With r²SCAN, we obtain for AuZn13 (C2/m) a nearest neighbours (Zn–Zn) of 2.45 Å and a nearest neighbours (Au–Zn) of 2.64 Å.
Calculations on KLi2OsBr8 (P-1) with r2SCAN+rVV10 yield a nearest neighbours (Li–Br) of 2.43 Å, a nearest neighbours (Os–Br) of 2.46 Å and a nearest neighbours (K–Br) of 3.23 Å.
With r²SCAN, we obtain for Sr8NiRh2 (P-1) a nearest neighbours (Rh–Rh) of 2.64 Å, a nearest neighbours (Sr–Rh) of 2.91 Å and a nearest neighbours (Sr–Ni) of 2.93 Å.
Calculations on CaMg3Au4 (P4/mmm) with r²SCAN yield a nearest neighbours (Mg–Au) of 2.83 Å and a nearest neighbours (Ca–Au) of 3.01 Å.
With r²SCAN, we obtain for La6Sn3O2 (I4/mmm) a nearest neighbours (La–O) of 2.43 Å and a nearest neighbours (La–Sn) of 3.28 Å.
With r2SCAN+rVV10, we obtain for Li2NbBr6 (R-3) a nearest neighbours (Nb–Br) of 2.59 Å and a nearest neighbours (Li–Br) of 2.70 Å.
With r²SCAN, we obtain for Sr3Au2Ge2 (C2/m) a nearest neighbours (Ge–Ge) of 2.55 Å, a nearest neighbours (Au–Ge) of 2.64 Å and a nearest neighbours (Sr–Au) of 3.17 Å.
With r²SCAN, we obtain for Mg3NbRh4 (Pmmm) a nearest neighbours (Nb–Rh) of 2.58 Å and a nearest neighbours (Mg–Rh) of 2.63 Å.
With r2SCAN+rVV10, we obtain for KNaCe2S4 (Imma) a nearest neighbours (Ce–S) of 2.85 Å, a nearest neighbours (Na–S) of 3.06 Å and a nearest neighbours (K–S) of 3.10 Å.
Calculations on Fe5Sn7 (I4mm) with r²SCAN yield a nearest neighbours (Fe–Fe) of 2.49 Å and a nearest neighbours (Fe–Sn) of 2.61 Å.
Calculations on BaNpCl6 (R-3) with r2SCAN+rVV10 yield a nearest neighbours (Np–Cl) of 2.61 Å and a nearest neighbours (Ba–Cl) of 3.08 Å.
Calculations on Y3Ni2Si4 (C2/m) with r²SCAN yield a nearest neighbours (Ni–Si) of 2.31 Å and a nearest neighbours (Y–Si) of 2.90 Å.
With r2SCAN+rVV10, we obtain for Ba2SrS3 (Immm) a nearest neighbours (Sr–S) of 3.05 Å and a nearest neighbours (Ba–S) of 3.14 Å.
Calculations on Ca3AuZn (C2/m) with r²SCAN yield a nearest neighbours (Zn–Zn) of 2.52 Å, a nearest neighbours (Ca–Au) of 3.06 Å and a nearest neighbours (Ca–Zn) of 3.06 Å.
With r²SCAN, we obtain for Y2MgIrO6 (P2_1/c) a nearest neighbours (Ir–O) of 1.99 Å, a nearest neighbours (Mg–O) of 2.03 Å and a nearest neighbours (Y–O) of 2.25 Å.
With r²SCAN, we obtain for CaLa3In2 (Pmma) a nearest neighbours (La–La) of 3.17 Å, a nearest neighbours (La–In) of 3.22 Å and a nearest neighbours (Ca–Ca) of 3.54 Å.